DFT results

formula & symmetry & method & size of the Ir NMR quadrupolar coupling C_Q [MHz] & highest Ir NQR frequency [MHz] \\
\hline
LaIrSi2 & R-3m & r2SCAN & 424 & 212 \\